- MnTiSb (100) surface in P4/nmm, 6.1 Å thick: DFT (PBEsol) (remark: doubtful) nearest-neighbor distance averaged over all atoms 2.449 Å, slab thickness d between the centres of the outermost atoms 4.405 Å, minimum interatomic distance 2.356 Å
- PtAl4Ge, (101) film, about 14 Å thick (on the ordered crystal's own axes), with In for the outermost Al: DFT (PBEsol) nearest-neighbor distance averaged over all atoms 2.562 Å, vertical distance between the top and bottom atoms 13.23 Å, substituent–host nearest-neighbor distance in the film 2.769 Å
- AgV2O6 (100) surface in P-1, 13.8 Å thick: DFT (PBEsol) nearest-neighbor distance averaged over all atoms 1.739 Å, slab thickness d between the centres of the outermost atoms 12.52 Å, minimum interatomic distance 1.655 Å
- NiTiSi (10-10) surface in P-62m, 15.7 Å thick: r2SCAN meta-GGA nearest-neighbor distance averaged over all atoms 2.400 Å, slab thickness d between the centres of the outermost atoms 14.71 Å, minimum interatomic distance 2.280 Å
- Zn3HgSTe3 (11-20) surface in P3m1, 8.5 Å thick: r2SCAN meta-GGA nearest-neighbor distance averaged over all atoms 2.506 Å, slab thickness d between the centres of the outermost atoms 7.551 Å, minimum interatomic distance 2.244 Å
- Ga10PdSr2 (101) surface in I4/mmm, 12.9 Å thick: r2SCAN meta-GGA nearest-neighbor distance averaged over all atoms 2.683 Å, slab thickness d between the centres of the outermost atoms 12.38 Å, minimum interatomic distance 2.510 Å
- Ni3Pt4Fe (100) surface in I4/mmm, 3.8 Å thick: r2SCAN meta-GGA nearest-neighbor distance averaged over all atoms 2.537 Å, slab thickness d between the centres of the outermost atoms 1.906 Å, minimum interatomic distance 2.526 Å
- PdMgCa, film with its surfaces parallel to the (100) planes, t ≈ 14 Å, outermost Mg atoms replaced with Sn: DFT (PBEsol) nearest-neighbor distance averaged over all atoms 2.805 Å, vertical distance between the top and bottom atoms 13.88 Å, substituent–host nearest-neighbor distance in the film 2.592 Å